1. rhombohedral Al3LiCs2F12 (space group R-3m, no. 166): r²SCAN formation energy -3.68 eV/atom
2. rhombohedral MgLiF3 (space group R-3, no. 148): r²SCAN formation energy -3.54 eV/atom